Calculated properties

1. ZrSn₃S₄Se₄ (space group #12), substitutional tellurium impurity at the sulfur site (Te(S)) (next to 2 Sn and 1 Zr), 1 out of 8: SevenNet-l3i5 (machine-learned potential) ΔE_sub 0.5 eV
2. Au3In3BiSb2 (space group P3m1), Pt substituting for Au (next to 4 In and 4 Sb), 1 in 12: r2SCAN+SOC (remark: doubtful: it includes the strain energy of another functional's geometry) ΔE_sub -1.0 eV
3. Cs3IrO4 (space group I4/mmm), S substituting for O, 1 in 16: r²SCAN ΔE_sub 1.8 eV
4. Pt₃Se₄ (space group #141), substitutional copper impurity at the platinum site (Cu(Pt)) (6-fold site), 1 out of 12: DFT-LDA (remark: doubtful: it includes the strain energy of another functional's geometry) ΔE_sub 0.6 eV